DFT results

Ge5Si3 [R3m] (+1.5% uniaxial strain along [0001]) was studied in GFN1-xTB (tight binding), where its calculated smallest valence-to-conduction band gap at the same k-point equals 0.758 eV.